Simulation summary

At the SevenNet-0 (machine-learned potential) level, SrZrP₂O₈ (space group P3̄m1) (remark: without LO-TO splitting) shows a maximum zone-center phonon frequency (no LO-TO splitting) of 1162 cm⁻¹.
At the r²SCAN+D3(BJ) level, ZrAs2O6F2 (space group P-3m1) (on the lattice of ZrP2O6F2) (remark: without LO-TO splitting) shows a maximum zone-center phonon frequency (no LO-TO splitting) of 1084 cm⁻¹.